DFT results

Compound, Space group, Theory, G-modulus [GPa], Elastic modulus [GPa]
cubic Ni4CoMn4Li3Ge4, "P-43m, cubic", r2SCAN meta-GGA, 67, 171